Simulation summary

[GW (G₀W₀@PBEsol)] C51H33Cl3O4S4 (space group P1): calculated Eg^dir = 4.631 eV
[DFT-HSE06] CaMgPH (space group R-3m), biaxial ε∥ = +1%, (0001) plane: volume = 18.8 Å3/atom
[DFT-r2SCAN] PuPt2 (space group Fd-3m): total magnetic moment per atom = 1.75 μB per atom
[DFT-r2SCAN] Cd2STe (space group I-42d): volume = 30.0 Å3/atom